r²SCAN predicts that ErPdPt2 [P4/mmm] (remark: 4f moments left out) has a total magnetic moment per atom of 0.00 μB per atom.